According to BEEF-vdW, a (101) slab of tetragonal Mg2Rh2Zn [#127] (13.2 Å film) (remark: doubtful) has a density of states within about 0.2 eV of the Fermi level of 0.508 states/eV per atom. At the GGA-PBEsol level, Sc5Se4S [I4/m] shows a density of states within about 0.2 eV of the Fermi level of 0.469 states/eV per atom, a shear modulus (Hill average) of 46.51 GPa, a Young's modulus (Hill average) of 119.2 GPa, an elastic constant C11 of 180.3 GPa, an elastic constant C12 of 55.71 GPa and an elastic constant C13 of 29.97 GPa. According to r2SCAN+rVV10, the (100) surface of LaRuCoB2 [I-4m2] (5.6 Å film) has a density of states within about 0.2 eV of the Fermi level of 0.553 states/eV per atom. At the vdW-DF-cx level, the (10-10) surface of ReO3 [P6/mmm] (12.3 Å film) shows a density of states within about 0.2 eV of the Fermi level of 0.259 states/eV per atom. At the r2SCAN+D4 level, a (001) slab of orthorhombic In2BiTe [#63] (9.2 Å film) shows a density of states within about 0.2 eV of the Fermi level of 0.288 states/eV per atom. According to r2SCAN meta-GGA, the (010) surface of Y6BSe3S2 [C2/m] (11.7 Å film) has a density of states within about 0.2 eV of the Fermi level of 0.464 states/eV per atom. According to GGA-PBEsol, a (001) slab of orthorhombic MnPt3Cu [#63] (5.8 Å film) (remark: not the ground state) has a density of states within about 0.2 eV of the Fermi level of 0.878 states/eV per atom, a spin polarisation near the Fermi level of 12.29 % and a largest spin moment on one atom of 3.968 μB. According to GAM, PdCo3SiGe3 [Cm] has a density of states within about 0.2 eV of the Fermi level of 0.580 states/eV per atom. According to v2-sregTM, cubic HfMnIr2 [#225] has a density of states within about 0.2 eV of the Fermi level of 0.272 states/eV per atom, a mean Fermi velocity of 4.100 10⁵ m/s, a spin polarisation near the Fermi level of 9.15 % and a largest spin moment on one atom of 3.896 μB. According to HISS, cubic Mn3Rh [#221] has a density of states within about 0.2 eV of the Fermi level of 0.611 states/eV per atom and a mean Fermi velocity of 5.657 10⁵ m/s. According to AM05, a (10-10) slab of hexagonal TaCrAlC [#186] (12.9 Å film) has a density of states within about 0.2 eV of the Fermi level of 0.740 states/eV per atom, a spin polarisation near the Fermi level of 9.25 % and a largest spin moment on one atom of 2.934 μB. According to HSE12s, LaFe2Si [R3m] has a density of states within about 0.2 eV of the Fermi level of 0.477 states/eV per atom, a spin polarisation near the Fermi level of 2.61 % and a largest spin moment on one atom of 2.994 μB. According to GGA-PBEsol, a slab model of the (0001) surface of Cr3N2 (about 7 Å thick, with P for the outermost N) has a density of states within about 0.2 eV of the Fermi level of 1.065 states/eV per atom. At the SOGGA level, orthorhombic CaY2Au2CuIn3 [#38] shows a density of states within about 0.2 eV of the Fermi level of 0.420 states/eV per atom. According to HSE06 hybrid DFT, cubic YScZnIn [#216] has a density of states within about 0.2 eV of the Fermi level of 0.523 states/eV per atom and a mean Fermi velocity of 4.390 10⁵ m/s. At the GGA-PBEsol level, a slab model of the (110) surface of WIr (about 8 Å thick) shows a density of states within about 0.2 eV of the Fermi level of 0.866 states/eV per atom.